Computed values

TiMnCu4In2 (space group No. 123) | r²SCAN | average interband ε₂ between 800 and 2500 nm 24
RbPmMgBr6 (space group No. 163) | r²SCAN+rVV10 | magnitude of CQ(Mg) 0.834 MHz | position of the highest-frequency peak in the magnesium NQR spectrum 0.250 MHz | electric field gradient (EFG) Vzz at bromine nuclei -8.93 ×10²¹ V/m² | EFG asymmetry parameter η at the Br site 0.48 | magnitude of CQ(Br) 66.6 MHz | position of the highest-frequency peak in the bromine NQR spectrum 34.6 MHz
NaLi2CeSb2 (space group No. 164) | r²SCAN | electron DOS effective mass 1.4 mₑ | effective density of states at the conduction band edge at 300 K 4.3e+19 per cm³ | ΔE to next CB (same spin) 0.01 eV | mh* 11 mₑ | density of states effective mass of holes 8.1 mₑ | effective density of states in the valence band at 300 K 5.8e+20 per cm³
thallium pentaphosphide (space group No. 26) | r²SCAN | B/G 1.65 | longitudinal wave velocity 3.20 km/s | shear wave velocity 1.85 km/s | vm 2.05 km/s | Debye temp. 213 K | κL,min 0.46 W m-1 K-1
Sc2MgPd4Al (space group No. 166) | r²SCAN | average Bader volume of Sc 10.2 Å³ | average Bader volume of Mg 5.8 Å³ | average Bader volume of Pd 23.8 Å³ | average Bader volume of Al 9.7 Å³
PdAg2Zn9 (space group No. 2) | r²SCAN | density of states at the Fermi energy 0.22 per eV per atom
KGdS2 (space group No. 166) | r²SCAN+rVV10 | shear modulus 30.8 GPa | Young's modulus (Y) 76.1 GPa | Poisson's coefficient ν 0.23 | ρ 4.15 g/cc | K 47.4 GPa | A^U 0.53
KCuSbCl6 (space group No. 1) | HSE06 | calculated minimum vertical gap between the valence and conduction bands 2.42 eV | calculated band gap including spin-orbit coupling 2.39 eV
C8H17NO2 (space group No. 4) | r²SCAN+rVV10 | electric field gradient (EFG) Vzz at nitrogen nuclei -2.86 ×10²¹ V/m² | EFG asymmetry parameter η at the N site 0.80 | magnitude of CQ(N) 1.41 MHz | position of the highest-frequency peak in the nitrogen NQR spectrum 1.34 MHz
MgGaBO4 (space group No. 63) | r²SCAN | B–O nearest-neighbor distance 1.46 angstrom | Ga–O nearest-neighbor distance 1.84 angstrom | Mg–O nearest-neighbor distance 2.06 angstrom
Mg2Ta2Ir3 (space group No. 166) | r²SCAN | density of states at the Fermi level with spin-orbit coupling 0.32 per eV per atom | binding energy per atom relative to free atoms (SOC included) 5.94 eV per atom
Sr2MgRhO5 (space group No. 36) | r²SCAN | average Bader volume of Sr 15.2 Å³ | average Bader volume of Mg 5.0 Å³ | average Bader volume of Rh 11.8 Å³ | average Bader volume of O 13.5 Å³